## TiSeTe, nanosheet
HSE06 results
remark: doubtful: this k-mesh is coarse for a metal
work function: 4.9 eV

## TiSSe, sheet
PBE results
remark: doubtful
work function: 5.4 eV

## ZrVSe₂Te₂, nanosheet
PBEsol results
remark: doubtful
work function: 4.8 eV

## PbGeSe₂Te, nanosheet, in the PbSnSe₂Te lattice
HSE06 results
remark: doubtful: this k-mesh is coarse for a metal
work function: 6.0 eV